Calculated properties

- orthorhombic SnGe₅ [Imm2], +1.5% biaxial strain in the (010) plane: DFT-LDA lowest optical phonon at the zone centre (negative if imaginary) 66.64 cm⁻¹
- monoclinic Ba₄AsSe₂I [P2/m]: DSH computed band gap 1.39 eV
- InGaSe2I2 [Cm]: rVV10 formation energy -0.65 eV/atom
- YAlO2S [P4mm]: DFT-LDA computed smallest direct gap 3.215 eV
- cubic W₃Ir [Pm3̄n]: BEEF-vdW computed band gap 0.00 eV; vs lab value: W3Ir (phase not stated): band gap = 0 eV (a metal, no gap)
- Sn2SeS3 [R-3m], +2.4% biaxial strain in the (0001) plane: DFT (PBEsol) (remark: doubtful) mean electronic relative permittivity 7.972, long-wavelength refractive index (mean over directions) 2.823
- Cd2HgZnTe4 [P3m1]: PET-OMAD-S (machine-learned potential) formation energy -0.31 eV/atom
- GaAl2P2As [P3m1]: PBEsol on HSE06 bands+SOC electron mobility at 300 K (mean over directions) 405.2 cm²/(V s), electron mobility at 300 K (in the basal plane) 404.1 cm²/(V s), electron mobility at 300 K (along c) 407.5 cm²/(V s), hole mobility at 300 K (mean over directions) 203.1 cm²/(V s), hole mobility at 300 K (in the basal plane) 278.6 cm²/(V s), hole mobility at 300 K (along c) 51.91 cm²/(V s)
- tetragonal Zr₃Pt₄As₄ [I4̄2m]: HISS computed smallest direct gap 1.297 eV, hole mass (harmonic mean over directions) 0.304 m_e
- tetragonal BaIrGe [P4/nmm], +3% biaxial strain in the (001) plane, other dimensions held: HSE06 hybrid DFT computed band gap 0.00 eV
- monoclinic Ag₂PbGeS₂Se₂ [C2]: r2SCAN meta-GGA static dielectric constant 25.4
- rhombohedral Tl₂CdPbBr₆ [R3]: DD-PBE0 computed smallest direct gap 4.022 eV